crystal	space group	case	functional	remark	²⁹Si HFC A_xx (principal value of smallest magnitude) [MHz]	²⁹Si principal hyperfine coupling constant (intermediate in magnitude) [MHz]	largest-magnitude principal component of A(²⁹Si) [MHz]
3C-silicon carbide	F-43m	substitutional Pt on the Si site, 3C polytype, charge +1, spin 1/2, about C1 symmetry, nucleus: Si with 4 C at 1.88 Å, 3.15 Å from the atom with the most spin	HSE06	the isotropic part lacks core polarization	-11.0	-11.5	-15.8